First-principles data

splitting of SiHCH₃* into CH₃* and SiH* on the C54-TiSi₂(111) surface with silicon as the outermost layer | rev-vdW-DF2 | TS C···Si distance (bond cleavage) 2.19 Å | absolute value of the transition-state imaginary frequency, frozen slab 245 cm⁻¹ | q_Bader(ads) at the TS -0.40 e | ZPVE correction to the forward barrier height -0.02 eV
clean (010)-oriented NiSi surface (Pnma convention, b shorter than a and c), W atom (bonded to O and 4 Cl, and to Si and Ni of the surface) of intact adsorbed WOCl4, adsorbate coverage of 0.89 per nm² | PBEsol ΔSCF on r2SCAN+rVV10 geometries (remark: its lab check passed, but had no case like this; the thin slab distorts; the surface is metastable, as it has a lower form; its calibration, in a metal, may not carry over; at best metastable, as a reacted form is lower; less sure for a transition metal in a compound) | W 4f7/2 binding energy (referenced to the Fermi level, calibrated to one measured line) 32.54 eV
gas-phase reaction GeCl4 + H2O → GeCl3(OH) + HCl | transition-state theory on CCSD(T)//PBE0-D3(BJ) (remark: not checked against measurements; the barrier from the reactants' complex may be much higher) | log10 of the pseudo-first-order rate constant in s⁻¹ at 100 Pa of co-reactant and 200 °C -8.2 | log10 of the pseudo-first-order rate constant in s⁻¹ at 100 Pa of co-reactant and 300 °C -6.3 | log10 of the pseudo-first-order rate constant in s⁻¹ at 100 Pa of co-reactant and 400 °C -4.8
gas-phase dissociative electron attachment e⁻ + nHexNH2 → CH3CH2CH2CH2CH2 + CH2NH2⁻, parent molecule: hexylamine | r2SCAN-D4//ωB97X-D3(BJ) (remark: not checked against measurements) | thermodynamic threshold energy at 0 K 3.80 eV
gallium zinc oxide (amorphous, 1 Ga per 5 Zn), O atom (neighbours Ga at 1.82 Å (which has 4 O), Ga at 1.92 Å (4 O), Zn at 2.08 Å (4 O), Zn at 2.30 Å (3 O); 2.85 Å from the defect) at interstitial H (charge -1; as H on metal; nearest metals Zn at 1.6 Å, Zn at 2.7 Å, Zn at 2.8 Å, Zn at 3.0 Å and Zn at 3.2 Å) | HSE06 ΔSCF on r2SCAN geometries (remark: not checked against measurements; a learned potential made the glass; usually not the lowest form at this charge; includes a lasting rearrangement of the glass; without the cell's charged background, about 0.2 eV higher per unit of positive charge) | O 1s chemical shift in binding energy, referenced to the average of all O sites in the defect-free film 0.79 eV
RuAl [Pm-3m], free-standing 0.75 nm thick (100) film, 5 atomic layers, both faces Al-terminated, with 5.6 F atoms/nm² adsorbed in an ordered layer on the top face, 300 K, current along [010] | PBEsol on rescaled r2SCAN geometries (remark: not checked against measurements) | ballistic conductance per unit width G/W 5.96 G₀/nm | ballistic Landauer conductance per cross-sectional area G/A 0.621 ×10¹⁵ S/m² | per-area ballistic conductance ratio (G/A)/(G/A)_bulk 0.485 | conductivity normalised by its bulk value at the same constant τ 0.451 | ballistic conductance ratio G/G_clean (same crystallographic direction) 1.21
SiBCN glass (H atomic fraction 8%, model stoichiometry Si₂₈B₂₄N₅₄C₈H₁₀), reaction Si-C + H2 → Si-H + H-C of one molecule with one Si-C bond, at one 1.82 Å bond picked for a low transition state, with the attacked Si bonded to 3 N and 1 C, and the leaving C to 1 B and 2 Si at angles of 106° and 133° to the bond, in the product | r2SCAN+rVV10 (remark: the glass is a bond-switching model; other bonds change too; the attacked bond doesn't fully break) | Bader charge on the attacked Si atom 2.98 e | AIM charge on the departing carbon atom -2.04 e | q_Bader(attacking H of the molecule) -0.70 e | atoms-in-molecules (AIM) net charge of the transferred hydrogen 0.06 e
Σ53 (6-41)[11-2] symmetric tilt grain boundary in CsCl-type RhAl | RPBE (remark: not checked against measurements) | W_sep 2.27 J/m2
the aqueous cleavage of the B-N bond of B(OH)2-NHB(NH2)2 (a cluster model of boron nitride) by water, 3 further explicit waters, in pure water, associative path | PBE0-D3(BJ)/SMD//B3LYP-D4 (remark: this method missed its lab check) | relative Gibbs energy of the pre-reactive complex (25 °C, separated reactants as zero) 17.0 kJ mol⁻¹ | Gibbs free energy of the first intermediate (adduct) relative to the separated reactants at 25 °C 58.2 kJ mol⁻¹ | TS2 free energy vs. free reactants (3 H transfers, 25 °C) 77.6 kJ mol⁻¹ | ΔG of the second intermediate vs. separated reactants (adduct, 25 °C) 11.0 kJ mol⁻¹ | G(TS3, B-N breaking) − ΣG(isolated reactants) at 25 °C 22.8 kJ mol⁻¹ | ΔGPC relative to isolated reactants (T = 25 °C) -11.5 kJ mol⁻¹
wurtzite-structured GaN(0001) thin film with cobalt (0001) top and bottom electrodes shorted together, 8 cation planes thick, hcp Co strained to fit the film, abrupt single-domain model | PBEsol with a finer k-mesh on r2SCAN+rVV10 geometries (remark: the same calculation in r2SCAN+rVV10 missed its lab check; an electrode reconstructed; includes any change in the interface's bonding) | electron barrier with polarization pointing away from the electrode minus that with it pointing toward the electrode -0.44 eV
splitting of a free RhBr(CO) molecule into neutral Rh(CO) and Br fragments | ωB97M-V//ωB97X-D3(BJ) (remark: not checked against measurements) | BDE(0 K) 2.69 eV
gas-phase fragmentation reaction [W(CO)₄]⁺ → [CO]⁺ + W(CO)₃ | ωB97M-V//ωB97X-D3(BJ) (remark: not checked against measurements; far from the other functionals) | ΔE of dissociation at 0 K 8.19 eV